First-principles data

1. BaAg2SiSe2S2 (C2), electrons: HSE06+SOC highest power factor over relaxation time (with a coefficient of at least 100 microvolt per K, 300 K) 2.2 ×10¹⁰ W/(m K² s), highest power factor over relaxation time (with a coefficient of at least 100 microvolt per K, 600 K) 8.4 ×10¹⁰ W/(m K² s)
2. Ge2 Mg1 O6 Sr1 (C2/c, no. 15), electrons in the conduction band: HSE06+SOC highest power factor over relaxation time (300 K) 2.6 ×10¹⁰ W/(m K² s), highest power factor over relaxation time (600 K) 7.2 ×10¹⁰ W/(m K² s), highest power factor over relaxation time (900 K) 13 ×10¹⁰ W/(m K² s)
3. Cl2 Hg3 O2 (P21/c, no. 14), electrons in the conduction band: r2SCAN+SOC (remark: The undoped crystal's own electrons and holes change the coefficient by 10 μV/K or more up to 10¹⁸ per cm³ at 600 K and up to 10¹⁹ at 900 K, and the second set's often at heavier doping and lower temperature too. Those values hang on the gap, and on giving electrons and holes the same relaxation time. r2SCAN usually makes a gap too narrow. HSE06 gives these bands a gap of 1.29 eV) highest power factor over relaxation time (300 K) 2.4 ×10¹⁰ W/(m K² s), highest power factor over relaxation time (600 K) 6.4 ×10¹⁰ W/(m K² s), highest power factor over relaxation time (900 K) 11 ×10¹⁰ W/(m K² s)
4. Ca2BiVO6 (calcium bismuth vanadium oxide) (Cmc21, no. 36), hole transport: r2SCAN+SOC highest power factor over relaxation time (300 K) 8.7 ×10¹⁰ W/(m K² s), highest power factor over relaxation time (600 K) 13 ×10¹⁰ W/(m K² s), highest power factor over relaxation time (900 K) 16 ×10¹⁰ W/(m K² s)